Computed values

At the HSE level, the indium-scandium pair (InHf–ScHf) in monoclinic HfO₂ [P2₁/c] (charge -1, spin 1/2, about C1 symmetry, nucleus: Hf with 7 O at 2.05 to 2.25 Å, 2.1 Å from the atom with the most spin) (remark: a lower, rearranged state exists; the isotropic part lacks core polarization) shows a ¹⁷⁷Hf isotropic hyperfine parameter a_iso of -18.3 MHz and a ¹⁷⁷Hf anisotropic hyperfine parameter b (A∥ = a + 2b) of -0.74 MHz.